* rearranged m-ZrO2(001) slab with HF adsorbed on the bare surface at an areal density of 8.4 nm⁻², cell area 1.07 nm²: r²SCAN+rVV10 (remark: a rebuilt layer, which a real surface needn't reach) surface-modification-induced change in vacuum level relative to the electrostatic potential at the slab center -0.31 eV
* Si(111) surface, reconstructed (2×2) with adatoms and rest atoms and initially bare, after adsorbing 0.7 HCl per square nanometre, cell area 1.53 nm²: RPBE//r²SCAN+rVV10 (remark: a rebuilt layer, which a real surface needn't reach; r2SCAN+rVV10 missed its lab check on level shifts) surface-modification-induced change in vacuum level relative to the electrostatic potential at the slab center 0.07 eV